Calculated properties

GaAlSb$_{2}$ (P$\bar{4}$m2, No. 115) / r2SCANh+D4 / theoretical band gap 1.0 eV
YSc3O6 (R3) / DFT-LDA / theoretical band gap 4.3 eV
HfO$_{2}$(100) slab (C2/m, No. 12), 12.6 Å thick / r2SCAN meta-GGA / theoretical band gap 4.1 eV [measured: bulk HfO2 (monoclinic, P21/c): band gap = 5.7 eV]
hcp La (P63/mmc), (10-10) surface, 12.7 Å film / r2SCAN meta-GGA / theoretical band gap 0.0 eV [measured: bulk La (phase not stated): band gap = 0 eV (a metal, no gap)]
MgSiN$_{2}$ (R$\bar{3}$m, No. 166) / HSE06@PBE / theoretical band gap 5.8 eV [measured: MgSiN2 (Pna21): band gap = 5.6 eV (X-ray emission and absorption)]
InScN$_{2}$(110) slab (P4/mmm, No. 123), 9.1 Å thick / DFT (PBE) (remark: doubtful: the gap is so narrow that the bands may be crossed or inverted) / theoretical band gap 0.1 eV
Al$_{2}$In$_{3}$As$_{4}$Sb (P1, No. 1) / PBEsol+D3(BJ) / theoretical band gap 0.3 eV
NbW2Mo (Cmm2), (010) surface, 9.0 Å film / revPBE / theoretical band gap 0.0 eV